According to GGA-PBEsol, the (110) face of zinc blende TaC (13.6 Å thin film) has a mean density of states in a window of roughly ±0.2 eV centred on E_F of 0.360 states/eV per atom. At the PBEsol+D3 level, the (11-20) surface of InGaS3 (R3c) (6.4 Å film) shows a valence band maximum below the vacuum level of 6.1 eV.